DFT results

Calculations on an In_Si center in Zn₂PdLaSi (Imm2) (In doping level: 11.1%) with SOGGA yield a density of states within about 0.4 eV of the Fermi level of 0.528 states/eV per atom.
Calculations on PtCoF₆(10-10) (R-3) (5.8 Å thin film) with r2SCAN meta-GGA yield an ionization potential of 8.1 eV.
Calculations on TiZrGe₂O₈ (I-4) with HSE06 hybrid DFT yield a volume of 10 Å³ per atom.
Calculations on a Sn_Sb center (site 2 of 2) in Mg₂NaCsSb₂ (P4mm) (on 1 of 8 sublattice sites) with DFT (PBEsol) (remark: doubtful) yield a net spin moment of the cell of 0.293 μB and a largest spin moment on one atom of 0.068 μB.